Calculated properties

| Formula | Symmetry | Method | Result |
|---|---|---|---|
| strontium zinc oxysulfide | Pbca, no. 61 | r2SCAN shifted to the HSE06 gap | onset of direct absorption at 1 per μm 3.83 eV; computed onset above band gap 0.06 eV; onset of direct absorption at 10 per μm 4.76 eV; direct absorption at 589 nm 0.00 per μm; efficiency of an ideal solar cell 0.5 μm thick by direct absorption 0.2 % |
| DyZnTl | P63/mmc | DFT-r2SCAN | states at the Fermi level 0.46 per eV per atom |
| Li2(O2)Br2 | C2/m, no. 12 | r2SCAN+rVV10 | formation energy -1.1 eV/atom |
| CoIrAl2 | Fm-3m, no. 225 | DFT-r2SCAN | plasma frequency 4.42 eV; rms Fermi velocity 6.43 ×10⁵ m/s; resistivity times mean free path 17.2 ×10⁻¹⁶ Ω m² |
| Pb2CdUO8 | Cmmm, no. 65 | DFT-r2SCAN | energy above hull 40 meV/atom; cohesive energy 4.68 eV/atom; density 8.55 g/cm³; formation energy with spin-orbit coupling -1.749 eV/atom |
| Zr3Pd2 | P4/mbm, no. 127 | DFT-r2SCAN | formation energy -0.5 eV/atom |
| Y2Pd2In3 | C2/m, no. 12 | DFT-r2SCAN | formation energy -0.8 eV/atom |
| Mg2RuB6 | Pbam | DFT-r2SCAN | mean Bader charge (Mg) 1.70 e; mean Bader charge (Ru) -0.06 e; mean Bader charge (B) -0.56 e |
| ordered Hf0.25Zr0.75Fe | P4/mmm, no. 123 | DFT-r2SCAN | formation energy -0.1 eV/atom |
| KTcBr6Cl | P1, no. 1 | DFT-HSE06 | computed band gap 2.3 eV |
| DyIr2Si2 | P4/nmm, no. 129 | DFT-r2SCAN | colour CIELAB (L*) 76; colour CIELAB (a*) 1; colour CIELAB (b*) 5; colour CIELAB (C*) 5 |
| SrMgP3O2N5 | P2_1/c, no. 14 | DFT-r2SCAN | distance to the next valence band 0.00 eV |